Calculated properties

compound & space group & case & theory & remark & result & measured \\
\hline
tetragonal manganese distannide & I4/mcm & - & PBEsol+DMFT & - & calculated bandgap energy 0.00 eV & - \\
orthorhombic C1 N2 Nb3 & Immm & - & DFT (PBEsol) & - & V/N 10.7 A^3/atom & - \\
fergusonite lutetium niobate & - & Re$_\text{Lu}$ center, 1 in 4 & r²SCAN+D3(BJ)-ATM & doubtful: the result may have an error that comes from the set-up or the analysis & maximum local spin moment 1.234 μ_B & - \\
orthorhombic Pt4 Si4 Zr3 & Immm & B$_\text{i}^{0}$ center, 33-atom cell & DFT (PBEsol) & - & average DOS within approximately ±0.4 eV of the Fermi level 0.369 states/eV per atom & - \\
orthorhombic Ba1 In2 Ir1 Pd1 & Cmme & Cd$_\text{In}$ center (5-fold site), 1 in 12 & PET-OMat-S (machine-learned potential) & - & ΔE$_{sub}$ 0.53 eV & - \\
tetragonal Co2 Fe9 Pt1 & P4/mmm & - & HSEsol & - & average DOS within approximately ±0.4 eV of the Fermi level 0.329 states/eV per atom; spin polarisation of the electronic states near the Fermi level -37.00 %; maximum local spin moment 3.197 μ_B & - \\
trigonal Be1 Cd1 Te3 Zn1 & P3m1 & (11-20) slab, 8.5 Å film & DFT (PBEsol) & - & VBM depth below vacuum 5.31 eV & - \\
hexagonal Hf1 N6 Zr5 & P-62m & - & PET-OMat-S (machine-learned potential) & - & V/N 13.2 A^3/atom & - \\
Hf2FeIr & Fm-3m & Zr substituting for Hf, 1 in 16 & PBEsol+DMFT & - & largest long-lived d-shell local moment in the paramagnetic state 1.082 μ_B; maximum short-time (τ = 0) d-shell moment 1.921 μ_B & - \\
orthorhombic In1 La1 O1 Se2 & Aem2 & V$_\text{Se}^{0}$ center (next to 1 In), 30-atom cell & r2SCAN meta-GGA & - & mean outward NN displacement Δr around the defect -0.585 Å; largest displacement of a host atom 0.602 Å & - \\
triclinic La5 Lu3 O28 Si8 & P1 & - & AM05 & - & directional harmonic mean hole mass ⟨1/m$_h$*⟩⁻¹ 5.212 m0 & - \\
Al4NP2As & Pmm2 & - & vdW-DF & - & calculated widest gap in the density of states around E$_F$ 1.024 eV; calculated occupied-unoccupied gap 1.024 eV & - \\
1T-chromium ditelluride & - & free-standing 2D crystal, 3 layers & DFT-LDA & - & electron work function 5.30 eV & - \\
orthorhombic Cs2 Li1 Sb1 & Cmcm & (0 1 0) slab, 21.8 Å film & DFT (PBEsol) & - & VBM depth below vacuum 2.59 eV & - \\
monoclinic Al2 Ga2 P1 Sb3 & Pm & - & SevenNet-0 (machine-learned potential) & - & polycrystalline longitudinal sound velocity 4.087 km s⁻¹; transverse elastic wave velocity in the polycrystal 2.045 km s⁻¹; elastic-constant Debye temperature T$_D$ 226.4 K & - \\
rhombohedral Al7 As4 Ga1 Sb4 & R3 & Al$_\text{i}^{0}$ center, 32-atom cell, from the pure elements & r2SCAN meta-GGA & - & E$_f$ 2.03 eV & - \\
Cs2CrF6 & Fm-3m & (110) surface, 6.3 Å film & HSE06 hybrid DFT & - & electron affinity 5.16 eV & - \\
monoclinic Au1 Mg2 Pd3 Zn10 & Cm & - & HSE12s+SOC & doubtful: it includes the strain energy of another functional's geometry & ΔE$_{mix}$ vs. Immm MgPd$_2$Zn$_5$ and Immm MgAu$_2$Zn$_5$ 0.968 meV atom⁻¹ & - \\
monoclinic Al3 Ga1 In6 P10 & Pm & - & SOGGA & - & ΔE$_{mix}$ vs. R3m In$_3$Al$_2$P$_5$ and R3m In$_3$Ga$_2$P$_5$ 0.339 meV atom⁻¹ & - \\
C40 CrSi2 & P6222 & Sn substituting for Si, 1 in 18 & HSE06 hybrid DFT & - & calculated widest gap in the density of states around E$_F$ 1.273 eV; calculated occupied-unoccupied gap 1.273 eV & undoped CrSi2 (P6222): band gap = 0.3 eV (approximate) \\
orthorhombic ordered CdS$_{0.5}$Te$_{0.5}$ & Pmn2$_1$ & (1 0 0) slab, 13.1 Å film & TASK & - & calculated minimum direct band gap 2.586 eV & - \\
Ga3AlN4 & Cm & (010) surface, 4.7 Å film & r2SCAN meta-GGA & - & surface energy γ 2.19 J/m2 & - \\
monoclinic Ca1 Cl1 Fe1 O2 & C2/m & (1 0 0) slab, 14.1 Å film & DFT (PBEsol) & not the ground state & surface energy γ 0.53 J/m2 & - \\
gallium antimonide & - & Na$_\text{Ga}$ center, 1 in 16 & r2SCAN meta-GGA & - & ΔE$_{sub}$ 1.62 eV & - \\
tetragonal Ag1 As4 Ba2 Cu2 Li1 & P-4m2 & - & MS0 & - & average DOS within approximately ±0.4 eV of the Fermi level 0.358 states/eV per atom & - \\
orthorhombic Ag1 Ni2 Pd2 Sn1 & Imm2 & - & PET-OMat-S (machine-learned potential) & doubtful: the cell and its end members may not have kept one structure & ΔE$_{mix}$ vs. F-43m AgNi$_4$Sn and F-43m AgPd$_4$Sn -6.943 meV atom⁻¹ & - \\
rhombohedral Co2 Ga4 Ir1 Ni1 & R-3m & (10-10) slab, 3.6 Å film & HSE06 hybrid DFT & doubtful: it includes the strain energy of another functional's geometry & surface energy γ 1.45 J/m2 & - \\
triclinic Ni1 Y1 Zn11 & P-1 & Ni$_\text{Zn}^{0}$ center (next to 10 Zn), 26-atom cell & HSE06 hybrid DFT & - & average DOS within approximately ±0.4 eV of the Fermi level 0.337 states/eV per atom & - \\
hexagonal ordered ZrSb$_{0.5}$P$_{0.5}$ & P6$_3$/mmc & (11-20) slab, 7.6 Å film & HSE06 hybrid DFT & - & calculated bandgap energy 0.00 eV & - \\
monoclinic Gd1 O12 Sc4 Y3 & Pm & - & SevenNet-l3i5+D3(BJ) (machine-learned potential) & - & enthalpy of formation -3.63 eV/atom & - \\
orthorhombic B8 Cr1 W1 & Pmmm & - & PBEsol+DMFT & - & largest long-lived d-shell local moment in the paramagnetic state 0.096 μ_B; maximum short-time (τ = 0) d-shell moment 1.797 μ_B; quasiparticle mass enhancement 1.073 & - \\
tetragonal B1 C1 Pd1 Y1 & P4/nmm & (1 0 0) slab, 7.4 Å film & DFT (PBEsol) & - & electron work function 3.53 eV & - \\